Simulation summary

Compound, Symmetry, Case, Functional, Remark, Result
otherwise hydrogen-covered germanium (001)-(2×1) surface, -, "reaction BCl2* + H* → BCl* + HCl(g) (elimination from an adsorbed fragment; the group's Cl leaves with the other site's H, and its B atom bonds to that site) at neighbouring atoms of two dimers in one row (Ge-BCl2 and Ge-H), 2.56 nm² cell", HSE06-D3(BJ)//r2SCAN+rVV10, not checked against measurements, reaction energy with products at infinite separation 2.31 eV; energy of reaction to the adsorbed products (desorption not included) 2.05 eV; ΔE_des of the gaseous product 0.26 eV
Pt2Si, I4/mmm, "free-standing 0.63 nm diameter [100] nanowire, 8 atoms per repeat, as Pt5Si3", DFT (r2SCAN), partly reconstructed from the ideal cut, average bond length change upon relaxation from the ideal cut -2.4 %; maximum transverse internuclear separation d_max in the wire 4.9 Å
titanium nitride, Fm-3m, "ordered alloy with V substituting for 1 of 8 Ti atoms, neutral Ti7VN8 cell of symmetry Fm-3m, in tension along [100], other stresses relaxed", RPBE, -, true stress at 1% tensile strain 4.61 GPa; true stress at 2.5% tensile strain 10.6 GPa; true stress at 5% tensile strain 18.4 GPa; true stress at 7.5% tensile strain 23.9 GPa; true stress at 10% tensile strain 27.0 GPa; true stress at 12.5% tensile strain 28.1 GPa
C-decorated Σ3(111)/[1-10] coherent twin GB in fcc-Rh, -, 1.33 solute atoms per nm², RPBE, the same calculation in r2SCAN missed its lab check; the solute's site lies off the boundary plane, "minimum segregation energy over all sites, relative to the most stable bulk Rh site (negative if bound) 0.00 eV"